Simulation summary

We ran r²SCAN+rVV10 on HgBeO2 in P1 and found that its D_calc is 8.58 g/cm3, its energy above the lowest-energy combination of other phases is 80 meV/atom and its crystal binding energy relative to isolated atoms is 4.24 eV atom⁻¹.

When SnGa2MgAs4 in #121 is calculated with r²SCAN+rVV10, the net magnetic moment μ is 0.00 μ_B/atom.

We ran r2SCAN on AuVO4 in P4/n and found that its bulk modulus B is 19 GPa.

We ran HSE06 on Cu6SeS2 in #92 and found that its calculated minimum vertical gap between the valence and conduction bands is 1.71 eV.